According to r²SCAN, Cr3GeN in P-421m, tetragonal has a permittivity at 633 nm (ε1) of 4.4 and a permittivity at 633 nm (ε2) of 17.

According to HSE06, berthierite (FeSb2S4) in Pnma has a computed band gap of 1.75 eV.

At the r2SCAN + SOC level, AgAuI4Li2 in I-42m, tetragonal shows a valence split off energy of 0.41 eV, a valence spin splitting of 13 meV, a valence spin splitting coefficient α of 0.32 eV Å, a conduction spin splitting of 0.00 meV and a conduction spin splitting coefficient α of 0.09 eV Å.

At the r2SCAN + SOC level, CsFe4HC13O13 in Cc, monoclinic shows a valence spin splitting of 2 meV and a conduction spin splitting of 1 meV.

Experiment gives H3NO4 (Pna21) a density of 1.764 g/cm³ (solid, 194 K). According to r2SCAN+rVV10, H3NO4 in Pna21, orthorhombic has a shear modulus of 9.9 GPa, a Young's modulus of 25.0 GPa, a Poisson ratio of 0.26, a density of 1.94 g/cm³, a hydrostatic bulk modulus of 16.9 GPa and a universal anisotropy index of 2.9.

According to r²SCAN, Fe4IrZr in F-43m, cubic has a site moments (Zr) of -0.41 μB, a site moments (Fe) of 2.73 μB and a site moments (Ir) of 0.85 μB.

According to r²SCAN, GaTi2 in P63/mmc, hexagonal has a reflectance (450 nm) of 51 %, a reflectance (550 nm) of 52 %, a reflectance (633 nm) of 56 % and a reflectance (650 nm) of 56 %.

According to r²SCAN, GaRu in C2/m, monoclinic has a plasma frequency of 4.21 eV, a rms Fermi velocity of 5.24 ×10⁵ m/s, a resistivity times mean free path of 15.7 ×10⁻¹⁶ Ω m², a lowest plasma frequency of 3.14 eV, a highest plasma frequency of 5.18 eV and a resistivity times mean free path along best axis of 11.1 ×10⁻¹⁶ Ω m².

According to r2SCAN+rVV10, BrCaHO in C2/m, monoclinic has an electron effective mass of 0.37 electron masses.

At the r²SCAN level, Ni2Zr in Fd-3m, cubic shows a states at the Fermi level of 0.97 per eV per atom.

According to r2SCAN+rVV10, BaSrRh2Ge2 in P4mm has a unscreened plasma energy of free electrons of 2.67 eV, a least unscreened plasma energy over polarisations of 2.48 eV, a lowest plasmon of 9.41 eV, a plasmonic quality −ε1/ε2 at 633 nm of 0.11, a sunlight absorbed by an opaque piece of 53 % and a daylight through a 10 nm film of 42 %.

According to r2SCAN+U, CoFe(PO4)2 in P21/m has an electron mass (along a) of 11 m_e and an electron mass (along b) of 20 m_e.

At the r²SCAN level, CoFeSb6 in C2/m, monoclinic shows a states at Fermi level with spin-orbit coupling of 0.06 per eV per atom.

According to r2SCAN+rVV10, BaSe4Y2 in Pnma, orthorhombic has an electron effective mass of 0.51 electron masses.

At the r²SCAN level, Cu2GaSe3 in Imm2, orthorhombic shows a quadrupole coupling size (Ga) of 10.2 MHz and a highest NQR line (Ga) of 5.45 MHz.

At the r2SCAN+rVV10 level, FPtTe2 in C2/m, monoclinic shows a bulk over shear modulus of 2.20, a longitudinal sound speed of 2.71 km/s, a transverse sound speed of 1.44 km/s, a mean sound speed of 1.61 km/s, a Debye temperature of 170 K and a minimum lattice thermal conductivity of 0.39 W/(m K).